formula	system	theory	remark	result
p(2×1)-O/Mo(110) (0.5 ML, threefold hollow)	F atom (bonded to 3 Mo of the surface; one of 2 alike) of reacted MoF6 (split into F4Mo (on Mo and O) and 2 × F (on Mo)), coverage 0.89 per nm²	r2SCAN on r2SCAN+rVV10 geometries	other products may be lower	ground-state QTAIM charge of F -0.70 e; Bader charge of F with the core hole (hole charge included) -0.06 e; Bader electrons gained by the adsorbate upon core-hole creation (overestimates the charge transfer) 0.42
gas-phase oxidative addition of H<sub>2</sub> to Ru(CH<sub>2</sub>CHCH<sub>2</sub>)<sub>2</sub> to form RuH<sub>2</sub>(CH<sub>2</sub>CHCH<sub>2</sub>)<sub>2</sub>	-	PW6B95-D3(BJ)//ωB97X-D3(BJ)	the same calculation in ωB97M-V missed its lab check on transition metals' reaction enthalpies	heat of reaction ΔH at 298 K -81.5 kJ mol⁻¹
amorphous Ga2O3	Ga atom (neighbours O at 1.87, 1.90, 1.97, 2.02 and 2.07 Å; nearest metal Ga at 2.96 Å; 4.14 Å from the defect) at an O vacancy (charge +1; the missing O was bonded to 3 Ga; nearest metals Ga at 1.7 Å, Ga at 2.0 Å, Ga at 2.3 Å, Ga at 3.1 Å and Ga at 3.2 Å)	r2SCAN	not checked against measurements; a learned potential made the glass; this method's Ga and In couplings were 30 to 70% too small in two measured radicals; the isotropic part lacks core polarization; this form is never the stable one in HSE06	⁶⁹Ga isotropic hyperfine coupling constant 75.7 MHz; ⁶⁹Ga hyperfine tensor principal component with the smallest absolute value 73.7 MHz; ⁶⁹Ga hyperfine principal value (intermediate in magnitude) 73.8 MHz; ⁶⁹Ga hyperfine tensor eigenvalue of greatest magnitude 79.7 MHz
gaseous GeCl2(SMe2)⁺	doublet, cation of: dichloro(dimethyl sulfide)germanium	ωB97X-D3(BJ)	-	Ge Hirshfeld charge 0.45 e; partial charge per Cl atom (Hirshfeld) -0.03 e; Hirshfeld charge on the dimethyl sulfide ligand 0.60 e; Hirshfeld spin population ρ<sub>spin</sub>(Ge) 0.59; minimum Cl atomic spin population (Hirshfeld) 0.13; highest Hirshfeld-partitioned spin population at a single Cl center 0.14
hexagonal BN	vacancy on the N sublattice, at the measured lattice, charge -1	r2SCAN	such values missed their lab check, which had only other elements	B 1s E<sub>B</sub>(defective) − E<sub>B</sub>(pristine) in the initial-state picture for an atom 1.1 Å from the defect centre -0.62 eV; B 1s E<sub>B</sub>(defective) − E<sub>B</sub>(pristine) in the initial-state picture for an atom 1.3 Å from the defect centre -0.73 eV; B 1s E<sub>B</sub>(defective) − E<sub>B</sub>(pristine) in the initial-state picture for an atom 1.4 Å from the defect centre -0.71 eV; B 1s E<sub>B</sub>(defective) − E<sub>B</sub>(pristine) in the initial-state picture for an atom 2.8 Å from the defect centre -1.01 eV; mean initial-state B 1s binding energy shift of 2 atoms at 2.9 Å from the defect centre, relative to the pristine crystal -1.41 eV; mean initial-state B 1s binding energy shift of 2 atoms at 3.3 Å from the defect centre, relative to the pristine crystal -0.65 eV
SiF<sub>4</sub> adsorbed on hydroxylated rutile SnO<sub>2</sub>(110), with 4.7 terminal OH and 4.7 bridging OH per nm²	coverage 0.78 per nm², intact	r2SCAN+rVV10	-	shortest bond length between an Si atom of the adsorbate and an O atom of the surface 1.85 angstrom; closest H···F hydrogen-bonding contact, surface O-H as donor 1.71 angstrom; largest Si-F bond length change upon adsorption 0.073 angstrom
monoclinic HfO<sub>2</sub>	interstitial Ir, charge +3, atom: Ir with 6 O at 2.03 to 2.17 Å and 2 Hf at 2.60 Å, part of the defect	HSE06 ΔSCF on r2SCAN geometries	such values missed their lab check, which had only other elements; the frozen core may make Ir's shifts too large	Ir 4f binding energy minus that of iridium substituting for hafnium in charge state -1 2.05 eV
clean TiN (100) facet	reaction Mo(PhEt)2 → C16H19Mo* + H* (by C-H scission, on the surface's metal atoms; Mo(PhEt)2 = bis(ethylbenzene)molybdenum) at a full inhibitor layer of 3-hexyne (bound by hexyne → C6H9* + ½ H2; 2.8 per nm²), less one molecule per cell,, 1.78 nm² cell, gas at 10 Pa	transition-state theory on r2SCAN+rVV10	not checked against measurements; a spectator ligand has slipped on or left its metal; a structure isn't fully relaxed; an unconfirmed saddle; assumes that the H is carried off; with estimated vibrations	log10 of the site-normalized net reaction rate in s⁻¹ at 150 °C, with competing channels neglected -5.4; log10 of the site-normalized net reaction rate in s⁻¹ at 250 °C, with competing channels neglected -4.8; log10 of the site-normalized net reaction rate in s⁻¹ at 350 °C, with competing channels neglected -4.3